Calculated properties

Within r2SCAN+rVV10, the reaction BH3(g) → BH2* + H* (dissociative adsorption; BH2 goes to the Ge atom and H to the Si atom) at the two atoms of one dimer (bare Ge and bare Si) on 2×1 reconstruction of the clean Ge(001) surface (2.56 nm² cell) is found to have a TS distance between the B and Ge atoms that become bonded of 2.01 Å, a TS distance between the H and Si atoms that become bonded of 1.52 Å, a TS bond length of the B–H bond that is cleaved of 2.00 Å and a lower bound on the magnitude of the imaginary frequency at the transition state of 262 cm^-1.